Computed values

Mn2RuGa3 (P4/mmm) / LDA (VWN) / total magnetic moment per atom: 0.88 μ_B/atom
rhombohedral Al4C3 (R-3m), +1.5% biaxial strain in the (11-20) plane / PBEsol on HSE06 bands + SOC / electron mobility (directional average, 300 K): 235.0 cm²/Vs / average in-plane electron mobility at 300 K (strain plane): 229.6 cm²/Vs / out-of-plane electron mobility at 300 K under in-plane strain: 245.7 cm²/Vs / isotropically averaged hole mobility (T = 300 K): 56.70 cm²/Vs / average μh in the strain plane at 300 K: 15.75 cm²/Vs / hole mobility μ⊥ at 300 K (perpendicular to the strain plane): 138.6 cm²/Vs
AgSb3O6 (P2/m) / DFT (PBEsol) (remark: doubtful) / harmonic average of the effective mass of holes over crystal directions: 1.212 m₀
LiNbO3-type ZnGeO3 (R3c), +5.4% shear strain between [1-100] and [11-20] / r2SCAN+D3(BJ) / ε∞ (isotropic average): 4.302 / directionally averaged long-wavelength refractive index: 2.074
B11 TiCu, +3% shear strain between [100] and [001] / EAM (force field) (remark: without LO-TO splitting) / top zone-centre optical mode: 275 cm-1
CdZn2S2Se (Imm2) / DFT (PBEsol) / highest zone-center phonon frequency of the computed cell: 314.1 cm-1
Se5S3 (P1), at 2 GPa / PET-OMAD-S+D3(BJ) (machine-learned potential) (remark: without LO-TO splitting) / top zone-centre optical mode: 393 cm-1
beta-SiC, +3% biaxial strain in the (111) plane / PET-OMat-S (machine-learned potential) / E_strained − E_unstrained: 30.36 meV per atom / ⟨σ∥⟩ (tension positive): 14.56 GPa
Fr2Li3I2Br3 (C2/m) / r2SCAN meta-GGA / me*: 0.33 m₀
Cd3Hg3S4Se2 (P3m1) / N12-SX / calculated Eg: 0.54 eV
TiTa3Nb2N6 (R32) / DFT (PBEsol) / lowest zone-center optical phonon frequency (negative if imaginary): 150.8 cm-1 / basal-plane resistivity due to electron-phonon scattering at 300 K: 31.12 μΩ·cm / phonon-limited resistivity along the c axis at 300 K: 15.93 μΩ·cm / electron-phonon mass enhancement parameter λ: 0.293 / conduction-electron mean free path at 300 K: 7.832 nm
Sb3AsS2Se4 (Cm) / MACE-MPA-0+D3(BJ) (machine-learned potential) / volume per atom: 24.5 Å^3/atom
KMgCuS2 (P2/c) / r2SCAN meta-GGA / volume per atom: 23.6 Å^3/atom
ordered Hf0.5Ti1.5CAs (P3m1) / vdW-DF3-opt1 / density of states within about 0.2 eV of the Fermi energy: 0.676 states/eV per atom
MgTaAu2 (P4/mmm) / SevenNet-l3i5 (machine-learned potential) / Voigt–Reuss–Hill shear modulus: 13.51 GPa / isotropic Young's modulus in the Voigt–Reuss–Hill (VRH) scheme: 39.31 GPa / c11: 149.1 GPa / c12: 145.5 GPa / c13: 135.6 GPa / c33: 189.6 GPa
NaSnAlF6 (P1) / DFT (PBEsol) / harmonic average of the effective mass of holes over crystal directions: 2.250 m₀ / Voigt–Reuss–Hill shear modulus: 11.92 GPa / isotropic Young's modulus in the Voigt–Reuss–Hill (VRH) scheme: 30.10 GPa / Poisson's ratio (Hill): 0.262 / longitudinal sound velocity vl (polycrystalline): 3.196 km/s